Computed values

With SOGGA, we obtain for Ba2CuGe2O7 (P-421m) a net spin moment of 0.08 Bohr magnetons per atom.

With PET-OMAD-S (machine-learned potential), we obtain for a neutral P-on-Pd antisite (10-fold site) in Y2Pd6P3 (P31m) (33-atom cell, from the pure elements) a defect formation energy of 0.23 eV.